Computed values

- one Ru adatom at the A step of Cu(111), the step with a square microfacet: PBEsol (remark: the same calculation in r2SCAN+rVV10 missed its lab check on barriers; the adatom is metastable, as it's lower once it enters or rearranges the surface) migration barrier on the upper terrace, by hopping 0.076 eV, hopping activation energy along the base of the step 0.472 eV, hopping barrier for interlayer transport down the step, measured from the upper-edge site 1.035 eV, EES (hopping), descent saddle relative to terrace saddle 0.913 eV, downhill exchange barrier at the step, from the upper edge 0.043 eV, excess energy of the exchange-descent transition state over the terrace-diffusion transition state -0.079 eV